Computed values

formula; space group; method; result
GaZn4Sr2Si3; P-4m2, #115; r2SCAN; "free-carrier plasma frequency 4.42 eV; Fermi velocity vF (rms) 8.05 ×10⁵ m/s; ρ0λ product 22.7 ×10⁻¹⁶ Ω m²; ωp,min 1.59 eV; plasma frequency along the direction where it is highest 5.30 eV; product of bulk resistivity and mean free path (ρ0λ) along the optimal axis 16.3 ×10⁻¹⁶ Ω m²"
Ga3Ag3Mg10; P-62m, #189; r2SCAN; "free-carrier plasma frequency 4.42 eV; Fermi velocity vF (rms) 7.82 ×10⁵ m/s; ρ0λ product 21.0 ×10⁻¹⁶ Ω m²; ωp,min 4.39 eV; plasma frequency along the direction where it is highest 4.47 eV; product of bulk resistivity and mean free path (ρ0λ) along the optimal axis 20.2 ×10⁻¹⁶ Ω m²"
PdIr3Ge4; Pm, #6; r2SCAN; "free-carrier plasma frequency 3.84 eV; Fermi velocity vF (rms) 5.64 ×10⁵ m/s; ρ0λ product 20.4 ×10⁻¹⁶ Ω m²; ωp,min 2.10 eV; plasma frequency along the direction where it is highest 5.52 eV; product of bulk resistivity and mean free path (ρ0λ) along the optimal axis 10.7 ×10⁻¹⁶ Ω m²"
Ba4BiTe3; Pm-3m; r2SCAN+rVV10; "free-carrier plasma frequency 1.77 eV; Fermi velocity vF (rms) 3.65 ×10⁵ m/s; ρ0λ product 61.4 ×10⁻¹⁶ Ω m²; degree of transport spin polarisation -86 %"
NiVSe4; P2/m; r2SCAN+rVV10; "free-carrier plasma frequency 2.48 eV; Fermi velocity vF (rms) 3.59 ×10⁵ m/s; ρ0λ product 30.7 ×10⁻¹⁶ Ω m²; ωp,min 1.77 eV; plasma frequency along the direction where it is highest 2.94 eV; product of bulk resistivity and mean free path (ρ0λ) along the optimal axis 22.6 ×10⁻¹⁶ Ω m²"
PtNiLa2C; P4/mmm, #123; r2SCAN; "free-carrier plasma frequency 4.13 eV; Fermi velocity vF (rms) 5.29 ×10⁵ m/s; ρ0λ product 16.2 ×10⁻¹⁶ Ω m²; ωp,min 3.57 eV; plasma frequency along the direction where it is highest 5.05 eV; product of bulk resistivity and mean free path (ρ0λ) along the optimal axis 10.3 ×10⁻¹⁶ Ω m²"
YPd2In2; P21/m; r2SCAN; "free-carrier plasma frequency 3.52 eV; Fermi velocity vF (rms) 5.30 ×10⁵ m/s; ρ0λ product 22.3 ×10⁻¹⁶ Ω m²; ωp,min 2.38 eV; plasma frequency along the direction where it is highest 4.11 eV; product of bulk resistivity and mean free path (ρ0λ) along the optimal axis 17.1 ×10⁻¹⁶ Ω m²"
Ru3MnTi4; P4/mmm, #123; r2SCAN; "free-carrier plasma frequency 3.66 eV; Fermi velocity vF (rms) 4.87 ×10⁵ m/s; ρ0λ product 19.0 ×10⁻¹⁶ Ω m²; ωp,min 2.47 eV; plasma frequency along the direction where it is highest 4.12 eV; product of bulk resistivity and mean free path (ρ0λ) along the optimal axis 15.0 ×10⁻¹⁶ Ω m²"
CsSn4O8; I4/m; r2SCAN; "free-carrier plasma frequency 2.47 eV; Fermi velocity vF (rms) 6.05 ×10⁵ m/s; ρ0λ product 51.6 ×10⁻¹⁶ Ω m²; ωp,min 1.89 eV; plasma frequency along the direction where it is highest 3.33 eV; product of bulk resistivity and mean free path (ρ0λ) along the optimal axis 30.7 ×10⁻¹⁶ Ω m²"
La2MgIr5B2; P4/mbm; r2SCAN; "free-carrier plasma frequency 3.73 eV; Fermi velocity vF (rms) 5.21 ×10⁵ m/s; ρ0λ product 20.2 ×10⁻¹⁶ Ω m²; ωp,min 3.03 eV; plasma frequency along the direction where it is highest 4.03 eV; product of bulk resistivity and mean free path (ρ0λ) along the optimal axis 18.6 ×10⁻¹⁶ Ω m²"
CuPt3Ca4; Pmm2, #25; r2SCAN; "free-carrier plasma frequency 3.53 eV; Fermi velocity vF (rms) 6.36 ×10⁵ m/s; ρ0λ product 26.5 ×10⁻¹⁶ Ω m²; ωp,min 2.63 eV; plasma frequency along the direction where it is highest 4.17 eV; product of bulk resistivity and mean free path (ρ0λ) along the optimal axis 20.3 ×10⁻¹⁶ Ω m²"
ZrPt2Cu2; C2/m; r2SCAN; "free-carrier plasma frequency 4.83 eV; Fermi velocity vF (rms) 5.37 ×10⁵ m/s; ρ0λ product 12.0 ×10⁻¹⁶ Ω m²; ωp,min 3.98 eV; plasma frequency along the direction where it is highest 5.22 eV; product of bulk resistivity and mean free path (ρ0λ) along the optimal axis 10.4 ×10⁻¹⁶ Ω m²"
Zn3PdLa4; P4/mmm, #123; r2SCAN; "free-carrier plasma frequency 3.51 eV; Fermi velocity vF (rms) 3.73 ×10⁵ m/s; ρ0λ product 16.8 ×10⁻¹⁶ Ω m²; ωp,min 2.62 eV; plasma frequency along the direction where it is highest 3.87 eV; product of bulk resistivity and mean free path (ρ0λ) along the optimal axis 14.1 ×10⁻¹⁶ Ω m²"
Au6Ba2Si3; P-62m, #189; r2SCAN; "free-carrier plasma frequency 3.84 eV; Fermi velocity vF (rms) 5.74 ×10⁵ m/s; ρ0λ product 21.0 ×10⁻¹⁶ Ω m²; ωp,min 3.57 eV; plasma frequency along the direction where it is highest 4.34 eV; product of bulk resistivity and mean free path (ρ0λ) along the optimal axis 17.5 ×10⁻¹⁶ Ω m²"
Cu2PdSn; Pmmn; r2SCAN; "free-carrier plasma frequency 6.95 eV; Fermi velocity vF (rms) 8.86 ×10⁵ m/s; ρ0λ product 9.52 ×10⁻¹⁶ Ω m²; ωp,min 6.23 eV; plasma frequency along the direction where it is highest 7.96 eV; product of bulk resistivity and mean free path (ρ0λ) along the optimal axis 7.64 ×10⁻¹⁶ Ω m²"
Ga3V7H2; Cmmm, #65; r2SCAN; "free-carrier plasma frequency 2.85 eV; Fermi velocity vF (rms) 2.74 ×10⁵ m/s; ρ0λ product 17.5 ×10⁻¹⁶ Ω m²; ωp,min 2.36 eV; plasma frequency along the direction where it is highest 3.21 eV; product of bulk resistivity and mean free path (ρ0λ) along the optimal axis 14.5 ×10⁻¹⁶ Ω m²"
Ag2SbTe5; P-1, #2; r2SCAN+rVV10; "free-carrier plasma frequency 6.64 eV; Fermi velocity vF (rms) 12.8 ×10⁵ m/s; ρ0λ product 14.7 ×10⁻¹⁶ Ω m²; ωp,min 6.41 eV; plasma frequency along the direction where it is highest 7.01 eV; product of bulk resistivity and mean free path (ρ0λ) along the optimal axis 12.9 ×10⁻¹⁶ Ω m²"
In5Mg3Ba2; P-4m2, #115; r2SCAN; "free-carrier plasma frequency 4.12 eV; Fermi velocity vF (rms) 6.84 ×10⁵ m/s; ρ0λ product 21.4 ×10⁻¹⁶ Ω m²; ωp,min 2.78 eV; plasma frequency along the direction where it is highest 4.65 eV; product of bulk resistivity and mean free path (ρ0λ) along the optimal axis 17.1 ×10⁻¹⁶ Ω m²"
Al2AuTi2; P4/mbm, #127; r2SCAN; "free-carrier plasma frequency 2.37 eV; Fermi velocity vF (rms) 3.32 ×10⁵ m/s; ρ0λ product 29.5 ×10⁻¹⁶ Ω m²; ωp,min 1.81 eV; plasma frequency along the direction where it is highest 3.20 eV; product of bulk resistivity and mean free path (ρ0λ) along the optimal axis 16.2 ×10⁻¹⁶ Ω m²"
Al2CuSrSi; I4mm, #107; r2SCAN; "free-carrier plasma frequency 4.45 eV; Fermi velocity vF (rms) 7.79 ×10⁵ m/s; ρ0λ product 20.6 ×10⁻¹⁶ Ω m²; ωp,min 2.43 eV; plasma frequency along the direction where it is highest 5.17 eV; product of bulk resistivity and mean free path (ρ0λ) along the optimal axis 15.4 ×10⁻¹⁶ Ω m²"
Ti4C2AsS; P-6m2, #187; r2SCAN; "free-carrier plasma frequency 3.29 eV; Fermi velocity vF (rms) 3.62 ×10⁵ m/s; ρ0λ product 17.1 ×10⁻¹⁶ Ω m²; ωp,min 2.88 eV; plasma frequency along the direction where it is highest 3.48 eV; product of bulk resistivity and mean free path (ρ0λ) along the optimal axis 14.7 ×10⁻¹⁶ Ω m²"
MgHf2Pt2; P4/mbm; r2SCAN; "free-carrier plasma frequency 3.90 eV; Fermi velocity vF (rms) 4.14 ×10⁵ m/s; ρ0λ product 14.4 ×10⁻¹⁶ Ω m²; ωp,min 3.22 eV; plasma frequency along the direction where it is highest 4.99 eV; product of bulk resistivity and mean free path (ρ0λ) along the optimal axis 9.25 ×10⁻¹⁶ Ω m²"
Ga11In3; Immm, #71; r2SCAN; "free-carrier plasma frequency 6.85 eV; Fermi velocity vF (rms) 9.49 ×10⁵ m/s; ρ0λ product 10.9 ×10⁻¹⁶ Ω m²; ωp,min 5.76 eV; plasma frequency along the direction where it is highest 8.00 eV; product of bulk resistivity and mean free path (ρ0λ) along the optimal axis 8.70 ×10⁻¹⁶ Ω m²"
NiLiH3; Pm-3m, #221; r2SCAN; "free-carrier plasma frequency 6.29 eV; Fermi velocity vF (rms) 8.57 ×10⁵ m/s; ρ0λ product 10.8 ×10⁻¹⁶ Ω m²"